Computed values

| Crystal | Case | Method | Remark | Base-10 logarithm of the defect diffusivity in cm²/s at 100 °C in the +1 charge state | Base-10 logarithm of the defect diffusivity in cm²/s at 200 °C in the +1 charge state | Base-10 logarithm of the defect diffusivity in cm²/s at 300 °C in the +1 charge state | Base-10 logarithm of the defect diffusivity in cm²/s at 400 °C in the +1 charge state |
|---|---|---|---|---|---|---|---|
| interstitial H in amorphous InGaZnO4 (cooled at 3 K/ps) | mean over samples | DD-PBE0 + transition-state theory with r2SCAN prefactors | a learned potential made the glass; the activation energy is too high, to judge by measurements | -18.1 | -14.6 | -12.2 | -10.6 |